Calculated properties

With DFT (PBEsol), we obtain for Pb2Ge3Si3 (space group Amm2) a transverse speed of sound in a polycrystal of 2.425 km/s and an elastic Debye temperature of 272.2 K.
Calculations on Ag (space group Fm-3m) (-0.8% uniaxial strain along [111]) with EAM (force field) yield an energy relative to the unstrained cell of 0.499 meV/atom and a uniaxial stress, positive in tension of -1.172 GPa.